DFT results

CdP₂ (Pna2₁), -1.5% uniaxial deformation along [010], cell otherwise fixed by r2SCAN meta-GGA -> mean nearest-neighbor separation 2.291 angstrom, min. Cd–1NN distance 2.539 angstrom, first-shell Cd bond distance (max.) 2.598 angstrom